Computed values

r2SCAN with HSE06 band edges gives the point defect Hf(Al) in ordered Ga0.875Al0.125As in F-43m (ordered phase of the alloy) (remark: this method missed its lab check) a most positive stable charge state of 1 e and a minimum stable charge q_min of 0.00 e.
DFT-HSE06 gives vanadium on Zr's site in free-standing monolayer ZrNCl (β) a maximum stable charge state of 1 e and a most negative thermodynamically stable charge of -1 e.
DD-RSH-CAM predicts that the point defect As(i) in ordered GeSe0.25S0.75 in P-1 (ordered phase of the alloy) (remark: a lower state may be missing; a further charge may be stable; this method missed its lab check) has a most positive stable charge state of 3 e and a minimum stable charge q_min of -1 e.
DFT-HSE06 gives the point defect Pt(i) in ferroelectric lithium tantalate in R3c (remark: a lower state may be missing; a charge may not be stable; a further charge may be stable; the carriers may be the host's own; the guest may have taken a host atom's site; this method missed its lab check) a most positive stable charge state of 6 e.
DD-RSH-CAM predicts that the point defect Au(i) in 1T-hafnium disulfide (remark: a lower state may be missing; a further charge may be stable; this method missed its lab check) has a most positive stable charge state of 3 e and a minimum stable charge q_min of 0.00 e.
DD-RSH-CAM predicts that the point defect Mn(i) in tetragonal perovskite barium titanate (remark: the perfect host is probably unstable at 0 K; a lower state may be missing; a further charge may be stable; this method missed its lab check) has a most positive stable charge state of 3 e and a minimum stable charge q_min of 0.00 e.
DD-RSH-CAM gives Zr on Zn's site in MgZn7Se8 in F-43m (an ordered alloy, on the 4b site with 4 Se neighbours at a mean 2.47 Å) (remark: a further charge may be stable) a most positive stable charge state of 2 e and a minimum stable charge q_min of 0.00 e.
r2SCAN+rVV10 with HSE06 band edges gives the point defect Cu(Bi) in alpha-bismuth selenide (remark: a further charge may be stable; this method missed its lab check) a most positive stable charge state of 0.00 e and a minimum stable charge q_min of -2 e.
DFT-HSE06 predicts that the point defect Sr(In) in indium antimonide (remark: this method missed its lab check) has a most positive stable charge state of 0.00 e and a minimum stable charge q_min of -1 e.
r2SCAN with HSE06 band edges gives the point defect Au(W) in tungsten trioxide in P2_1/c (remark: a further charge may be stable) a most positive stable charge state of 0.00 e and a minimum stable charge q_min of -3 e.
DFT-HSE06 gives the point defect Zr(Zn) in ordered Mg0.25Zn0.75Se in P-43m (ordered phase of the alloy) a most positive stable charge state of 2 e and a minimum stable charge q_min of 0.00 e.
DD-RSH-CAM gives Sr on Zn's site in ZnTe in F-43m (remark: a further charge may be stable) a most positive stable charge state of 2 e and a minimum stable charge q_min of 0.00 e.
DFT-HSE06 gives the point defect P(i) in ordered ZnSe0.25S0.75 in P-43m (ordered phase of the alloy) (remark: a lower state may be missing; a further charge may be stable; this method missed its lab check) a most positive stable charge state of 3 e and a minimum stable charge q_min of -1 e.
r2SCAN+rVV10 with HSE06 band edges gives the point defect Pt(Al) in ordered AlSb0.75As0.25 in P-43m (ordered phase of the alloy) a most positive stable charge state of 1 e and a minimum stable charge q_min of -1 e.
r2SCAN with HSE06 band edges gives a vanadium substitutional on aluminum in CuAu-I Ga0.5Al0.5As (ordered phase of the alloy) (remark: this method missed its lab check) a most positive stable charge state of 0.00 e and a minimum stable charge q_min of -1 e.
DD-RSH-CAM predicts that Er on Mg's site in MgAl2O4 spinel in Fd-3m (remark: a lower state may be missing; the carriers may be the host's own; a further charge may be stable; this method missed its lab check) has a most positive stable charge state of 1 e.
DD-RSH-CAM gives the point defect O(i) in zinc-blende ZnS (remark: a lower state may be missing; this method missed its lab check) a most positive stable charge state of 1 e and a minimum stable charge q_min of -2 e.
DD-RSH-CAM predicts that Zr on Bi's site in rhombohedral Bi2Te3 in R-3m (remark: a further charge may be stable; this method missed its lab check) has a most positive stable charge state of 1 e and a minimum stable charge q_min of 0.00 e.
DD-RSH-CAM gives Pt on Ga's site in luzonite Ga3AlAs4 in P-43m (an ordered alloy) a most positive stable charge state of 1 e and a minimum stable charge q_min of -2 e.
r2SCAN with HSE06 band edges gives the point defect Al(Ta) in Aurivillius-phase strontium bismuth tantalate in Cmc2_1 (remark: a further charge may be stable) a most positive stable charge state of 0.00 e and a minimum stable charge q_min of -2 e.
DD-RSH-CAM gives the point defect Sn(As) in ordered AlSb0.5As0.5 in P-4m2 (ordered phase of the alloy) (remark: a charge may not be stable; this method missed its lab check) a most positive stable charge state of 1 e.
DD-RSH-CAM predicts that the point defect Hf(In) in ordered In0.5Al0.5P in P-4m2 (remark: a further charge may be stable; this method missed its lab check) has a most positive stable charge state of 1 e and a minimum stable charge q_min of 0.00 e.
r2SCAN+rVV10 with HSE06 band edges gives the point defect Ag(As) in monoclinic arsenic triselenide (4e Wyckoff site, 3 Se neighbours, mean distance 2.42 Å) (remark: a further charge may be stable) a most positive stable charge state of 2 e and a minimum stable charge q_min of -2 e.
r2SCAN+rVV10 with HSE06 band edges gives the point defect P(i) in BiSbTe3 in P2/m (ordered phase of the alloy) (remark: a lower state may be missing; a charge may not be stable; a further charge may be stable; this method missed its lab check) a most positive stable charge state of 3 e and a minimum stable charge q_min of -1 e.
DFT-HSE06 predicts that Ni on Y's site in YAG (Y3Al5O12) in Ia-3d (remark: a charge may not be stable; a further charge may be stable; the carriers may be the host's own; this method missed its lab check) has a most positive stable charge state of 2 e.
DD-RSH-CAM predicts that interstitial Ag in BN in F-43m (remark: a lower state may be missing; this method missed its lab check) has a most positive stable charge state of 3 e.
DFT-HSE06 gives the point defect Cd(Al) in ordered Ga0.5Al0.5Sb in P-4m2 (ordered phase of the alloy) (remark: not checked against measurements) a most positive stable charge state of 0.00 e and a minimum stable charge q_min of -1 e.
DD-RSH-CAM predicts that the point defect Ir(Cd) in ordered Mg0.75Cd0.25Te in P-43m (ordered phase of the alloy) (remark: a charge may not be stable) has a most positive stable charge state of 2 e.
r2SCAN with HSE06 band edges predicts that C on O's site in α-NbO2 in I41/a (on the 16f site with 3 Nb neighbours at a mean 2.04 Å) (remark: a further charge may be stable; a lower state may be missing) has a most positive stable charge state of 0.00 e and a minimum stable charge q_min of -2 e.
DFT-HSE06 gives the point defect Ca(Sb) in orthorhombic antimony selenide (substitutional on Wyckoff letter c (multiplicity 4), selenium coordination number 6, mean neighbour distance 2.95 Å) (remark: not checked against measurements) a most positive stable charge state of 1 e and a minimum stable charge q_min of -1 e.
DD-RSH-CAM predicts that the point defect Sn(Nb) in rhombohedral lithium niobate in R3c (remark: the carriers may be the host's own; a charge may not be stable; a further charge may be stable; this method missed its lab check) has a most positive stable charge state of 3 e.
DFT-HSE06 gives Cu on Hf's site in monoclinic HfO2 in P21/c (remark: a further charge may be stable; this method missed its lab check) a most positive stable charge state of 2 e.